r2SCAN molecular dynamics predicts that the recoil ejection of F from the surface of H-terminated Si(100)-(2×1) (one H per dimer atom) after addition of 0.8 HF per nm² (7.33 eV primary knock-on atom F in the topmost position, 1 F–Si bond to the slab, directed along the normal toward vacuum, 1.18 nm² cell, 0 K, one simulation) has a force pulling the F back (at 75.3 fs) of 0.19 eV/Å.
HSE06+D3(BJ)//r2SCAN+rVV10 gives a 4-atom W cluster on α-cristobalite SiO2(101) with 4.9 Cl per nm² (unreacted with the surface) (remark: the same calculation in r2SCAN+rVV10 missed its lab check; may include a change of the surface itself; rests on an intact structure that is metastable against reacting with the surface) an energy of the heaped or upright form less the flat-lying form of -1.19 eV.
B2GP-PLYP-D3(BJ)//ωB97X-D3(BJ) predicts that the gas-phase ion-pair formation e⁻ + SiMe3(CF3) → SiMe3⁺ + CF3⁻ + e⁻ (remark: not checked against measurements) has a thermochemical threshold energy at 0 K of 8.44 eV.
r2SCAN+rVV10 predicts that a Cl atom (in Cl3Hf; bonded to Hf, and to Sn of the surface; one of 2 alike) of the adsorbed product of the step HfCl4 → HfCl3* + Cl* on clean rutile SnO2(110) (surface coverage 0.78 nm⁻²) (remark: the product may have lower forms) has a bond length Cl-Hf of 2.54 Å, a bond length Cl-Sn (to the surface) of 2.56 Å and a height above the adsorbate-free surface's top heavy atom of 1.1 Å.
PBE0-D3(BJ) predicts that the gas-phase reaction Ir(acac)3 + H2O → Ir(OH)(acac)2 + Hacac (acac: acetylacetonato) (remark: not checked against measurements) has a reaction enthalpy at 298 K of 168.7 kJ/mol and a reaction entropy at 298 K and 1 bar of 75 J/(mol K).
r2SCAN ΔSCF on r2SCAN+rVV10 geometries predicts that an N atom (in C4H13HfN2; bonded to 2 C and Hf) of the adsorbed product of the step O-Hf(NMe2)3* → O-HfH(NMe2)2* + MeN=CH2 (earlier: Hf(NMe2)4 binds at O-H and loses NMe2 as HNMe2) on hydroxylated m-HfO2(-111) with terminal and bridging OH coverages of 2.3 and 2.3 nm⁻² (surface coverage 0.76 nm⁻²) (remark: not checked against measurements; the product may have lower forms) has a core-level N 1s binding-energy shift (relative to N bonded to 2 C and Hf in gaseous Hf(NMe2)4) of -0.29 eV, an initial-state part of the N 1s shift (relative to N bonded to 2 C and Hf in gaseous Hf(NMe2)4) of 0.58 eV and a final-state (screening) part of the N 1s shift (relative to N bonded to 2 C and Hf in gaseous Hf(NMe2)4) of -0.87 eV.
scalar-relativistic r2SCAN predicts that the Rb–Re pair (neutral atoms, isolated) (lowest-energy state found, classical scattering from the repulsive branch, as a function of c.m. collision energy) (remark: not checked against measurements) has a momentum-transfer cross section (at 100 eV) of 5.05 Å², a momentum-transfer cross section (at 300 eV) of 3.25 Å², a momentum-transfer cross section (at 1000 eV) of 1.84 Å² and a momentum-transfer cross section (at 3000 eV) of 1.02 Å².
PBEsol gives Zr substituting for Mo at a ⟨100⟩ edge dislocation in Mo (Im-3m, no. 229) (b = ⟨100⟩, line direction ⟨011⟩, slip plane (011), defect spacing of 8.9 Å along the line) a distance from Zr to its nearest atom (in the bulk) of 2.76 Å and a Löwdin charge of Zr (in the bulk) of -0.11 e.
optB88-vdW//rev-vdW-DF2 predicts that the reaction H2* → 2 H* on Ru(0001) precovered with 1.3 PhEt per nm² (1.59 nm² cell, PhEt: ethylbenzene) (remark: not checked against measurements) has a reaction energy (each species adsorbed separately) of -0.66 eV.
B2GP-PLYP-D3(BJ)//ωB97X-D3(BJ) gives the loss of O2CH from TaCl4(O2CH) to give TaCl4 in the gas phase (remark: not checked against measurements) a bond dissociation energy at 0 K of 4.52 eV.
B2GP-PLYP-D3(BJ)//ωB97X-D3(BJ) gives the gas-phase ion-pair formation e⁻ + Ir(allyl)(CO) → Ir(allyl)⁻ + CO⁺ + e⁻ (remark: not checked against measurements) a thermochemical threshold energy at 0 K of 16.00 eV.
r2SCAN+rVV10 predicts that rhenium replacing molybdenum in 2H-MoS2 (P63/mmc, no. 194) has a Bader charge of the Re atom (defect charge +1) of 1.06 e, a Bader charge of the Re atom (defect charge 0) of 1.04 e and a Bader charge of the Re atom (defect charge -1) of 0.99 e.
scalar-relativistic LDA gives the Ca–Kr pair (neutral atoms, isolated) (lowest-energy state found, with respect to the isolated atoms) (remark: not checked against measurements) an interaction energy (1.2 Å apart) of 65.39 eV, an interaction energy (1.3 Å apart) of 46.03 eV, an interaction energy (1.4 Å apart) of 32.46 eV, an interaction energy (1.5 Å apart) of 22.96 eV, an interaction energy (1.6 Å apart) of 16.20 eV and an interaction energy (1.8 Å apart) of 7.943 eV.
r2SCAN+rVV10 gives the reaction BuCCH → C6H9* + H* (by C-H scission; BuCCH = 1-hexyne) on bare W(110) (1.13 nm² cell) a C-H distance at the transition state (a bond that the reaction breaks) of 1.65 Å, a lower bound on the transition state's imaginary frequency of 1096 cm-1 and a zero-point correction to the transition-state energy (relative to the separated reactants) of -0.17 eV.
PBEsol gives the polar Pca2₁ phase of Hf0.5Zr0.5O2 with 6.25 cat.% Al and compensating vacancies on 1.56% of O sites (biaxially strained (-1%) (111) film, one Hf15Zr15Al2O63 special quasi-random supercell, monodomain state, direction 1 the long axis and direction 3 the polar axis, with P measured from fluorite) (remark: not checked against measurements) a piezoelectric constant e33 of -1.77 C/m², a piezoelectric constant e31 of -1.42 C/m², a piezoelectric constant e32 of -1.81 C/m², a piezoelectric constant e15 of -0.21 C/m² and a piezoelectric constant e24 of 0.87 C/m².
harmonic transition-state theory on optB88-vdW//rev-vdW-DF2 gives CHCHCHCHCH* → CHCHCH* + C2H2* on Cu(111) (remark: the same calculation in rev-vdW-DF2 missed its lab check on barriers) a log10 of the forward rate constant in s⁻¹ (200 °C) of -1.2, a log10 of the forward rate constant in s⁻¹ (300 °C) of 1.3, a log10 of the forward rate constant in s⁻¹ (400 °C) of 3.1 and a log10 of the backward rate constant in s⁻¹ (300 °C, per site at unit coverages) of 7.9.
detailed balance with unit sticking on optB88-vdW//rev-vdW-DF2 gives WBr3 adsorbed on Si-terminated tetragonal WSi2(112) (remark: the same calculation in rev-vdW-DF2 missed its lab check on binding energies) a log10 of the desorption rate constant in s⁻¹ (200 °C) of -38.8, a log10 of the desorption rate constant in s⁻¹ (300 °C) of -28.9 and a log10 of the desorption rate constant in s⁻¹ (400 °C) of -21.9.
PBEsol predicts that wurtzite AlN co-doped with Li (8.33% of cation sites) and Ti (16.7% of cation sites) (zero pressure, one Al36Ti8Li4N48 SQS, single-domain state) (remark: not checked against measurements) has a piezoelectric constant e33 of 2.11 C/m², a piezoelectric constant e31 of -0.57 C/m², a piezoelectric constant e15 of -0.24 C/m² and a piezoelectric constant e31,f of a clamped film of -1.62 C/m².
HSE06 on r2SCAN+rVV10 geometries predicts that antipolar Pbca HfO2 co-doped with 12.5% La and 6.25% Ti on the cation sublattice and charge-compensated by 3.12% vacancies on the O sublattice (fully relaxed, single Hf26La4Ti2O62 SQS) (remark: not checked against measurements; the polar phase is strongly distorted) has an energy relative to the polar Pca21 phase of -6.4 meV per formula unit.
rev-vdW-DF2 with HSE06 band edges predicts that interstitial Al in WO3 (P21/c) (with the pure elements as reservoirs) (remark: a lower state may be missing; not checked against measurements) has a formation energy with Fermi level in mid gap of -6.86 eV and a most stable charge with Fermi level in mid gap of 3 e.
LAK on r2SCAN geometries predicts that an O atom (bonded to 2 In and 2 Zn; 2.83 Å from the defect) at an O vacancy holding one H (charge -1; as H on metal; the missing O was bonded to 3 In and 1 Zn; nearest metals Zn at 1.8 Å, In at 1.8 Å, In at 2.2 Å, Zn at 2.9 Å and In at 3.2 Å) in amorphous In-Zn oxide (In:Zn = 2:1) (remark: such values missed their lab check; a learned potential made the glass; it may ionize in a larger cell; metals trap two of the electrons, and in HSE06 such forms are almost never as stable as charge +1) has a quadrupole coupling C_Q of ¹⁷O of -3.08 MHz.
r2SCAN-D4//ωB97X-D3(BJ) gives the polar dissociation of an isolated TiH3(SH) molecule by electron impact to isomerized TiH2(SH)⁺ and H⁻ (remark: not checked against measurements) a thermochemical threshold energy at 0 K of 8.96 eV.
r2SCAN+rVV10 predicts that an unsupported c-ZrO2(111) film (P-43m, 5 cation layers) (adsorbate density 2 H2O/45 Å² on each face) (remark: not checked against measurements; the film left that phase as it relaxed, and what it became depends on the search; sensitive to the arrangement of H) has a spacing between cation layers 1 and 2 (counted from the face with the higher vacuum level) of 3.067 Å, a spacing between cation layers 2 and 3 (counted from the face with the higher vacuum level) of 3.002 Å, a spacing between cation layers 3 and 4 (counted from the face with the higher vacuum level) of 2.989 Å and a spacing between cation layers 4 and 5 (counted from the face with the higher vacuum level) of 3.001 Å.
r2SCAN+rVV10 gives polar orthorhombic (Pca21) ZrO2 with Mg on 6.25% of the cation sites and compensating vacancies on 3.12% of the O sites (stress-free, one quasi-random Zr30Mg2O62 cell, uniform polarization reversal with the polar and spacer layers swapping roles) (remark: not checked against measurements) a switching barrier of 28.9 meV per formula unit, an energy of the reversed state relative to the start, with the dopants left in place of 25.1 meV per formula unit and a spontaneous polarization (half the charge switched along c) of 42.8 μC/cm².
HISS gives chlorine substituting for oxygen in amorphous InGaZnO4 generated with a cooling rate of 270 K/ps (O site originally coordinated by two Ga at 1.90 and 2.04 Å and two In at 2.12 and 2.30 Å) (remark: a learned potential made the glass; not checked against measurements; one site in one model; includes a lasting rearrangement of the glass) a transition level below conduction band (+1/-1) of -0.51 eV.
HSE06 on r2SCAN geometries gives a Ga atom (bonded to 4 O at 1.81 to 1.92 Å) (the higher in coupling of 2 such) in amorphous InGaZnO_x (In/Ga/Zn molar ratio 1/3/2) (pristine, quenched model 5) (remark: such values missed their lab check; a learned potential made the glass) a quadrupole coupling C_Q of ⁷¹Ga of 20.4 MHz.
r2SCAN predicts that a Zn atom (bonded to 4 O; 2.81 Å from the defect) at an O vacancy holding one H (charge +1; as H on metal; the missing O was bonded to 1 Ga and 2 Zn; nearest metals Ga at 1.9 Å, Zn at 2.0 Å, Zn at 2.6 Å, Zn at 2.8 Å and Zn at 2.9 Å) in amorphous gallium-zinc oxide (1:5 Ga:Zn) (remark: such values missed their lab check; a learned potential made the glass; includes a lasting rearrangement of the glass) has a quadrupole coupling C_Q of ⁶⁷Zn of 13.5 MHz and a field-gradient asymmetry η of 0.72.
rev-vdW-DF2 gives CH3C(CH2)NH2/β-Mo2N(001) (mixed Mo/N termination) a shortest bond from adsorbate C to surface Mo of 2.31 Å, a shortest bond from adsorbate H to surface Mo of 2.13 Å, a shortest bond from adsorbate N to surface Mo of 2.21 Å, a longest C-C bond length within the adsorbate of 1.53 Å and a C-N bond length within the adsorbate of 1.49 Å.
PBEsol gives the band of the rock of CH3 bonded to N (mixed with the antisymmetric deformation of CH3 bonded to N; the highest in wavenumber of 3 such; one mode per cell) at the reacting site after the step O-H* + SiMe2(NMe2)2 → O-SiMe2(NMe2)* + HNMe2 on hydroxylated α-Al2O3(0001) surface with 15.3 bridging OH groups per nm² (cell area 1.4 nm²) (remark: such values missed their lab check in r2SCAN+rVV10; the product may have lower forms) a harmonic wavenumber of 1242 cm-1.
scalar-relativistic PBE0 predicts that the Li–Tc pair (neutral atoms, isolated) (lowest-energy state found, zero impact parameter, as a function of c.m. collision energy) (remark: not checked against measurements) has a distance of closest approach (at 1000 eV) of 0.3183 Å and a distance of closest approach (at 3000 eV) of 0.1842 Å.
r2SCAN predicts that Zn on Ga's site next to interstitial H in β-Ga2O3 (C2/m) (charge 0, on the Ga site with 4 O at 1.84 to 1.87 Å, atom: Zn with 4 O at 1.87 to 2.05 Å, part of the defect) has a Bader charge of Zn (ground state) of 1.31 e.
LAK on r2SCAN geometries predicts that an O atom (neighbours Zn at 1.97 Å (which has 4 O), Zn at 2.02 Å (4 O), In at 2.17 Å (4 O), In at 2.34 Å (6 O); 2.89 Å from the defect) at an O vacancy (charge +1; the missing O was bonded to 2 In and 2 Zn; nearest metals In at 2.0 Å, Zn at 2.3 Å, Zn at 2.5 Å, In at 2.7 Å and Zn at 3.2 Å) in amorphous indium-zinc oxide (1:2 In:Zn) (remark: a learned potential made the glass; it may ionize in a larger cell; this form is never the stable one in HSE06) has a net s spin on the atom (in its PAW sphere) of 0.007 electrons and a net p spin on the atom (in its PAW sphere) of 0.062 electrons.